HSE06+D3 run on C4F6 (R-3m), +2% biaxial strain in the (0001) plane finished: volume per atom = 14 Å^3/atom